{"formula": "IrSnTe4", "sg": "C2/m, No. 12", "case": "uniaxially strained by +3% along [001]", "xc": "r2SCAN meta-GGA", "DOS within ~0.2 eV of EF [states/eV per atom]": 0.434, "strain energy [meV/atom]": 6.977, "uniaxial stress σ (positive in tension) [GPa]": 2.625}
{"formula": "Pt4AgTiCu4", "sg": "Pmmm", "case": "at 10 GPa", "xc": "r2SCAN meta-GGA", "maximum distance from Pt to its first-shell neighbors [angstrom]": 2.827, "relative volume change [%]": -4.550}
{"formula": "Ba2Sr2P2O", "sg": "I4/mmm", "xc": "vdW-DF2", "theoretical Eg^dir [eV]": 0.883}
{"formula": "RbPbSbBr4Cl2", "sg": "C2", "xc": "r2SCAN meta-GGA", "ΔEf [eV atom⁻¹]": -1.29}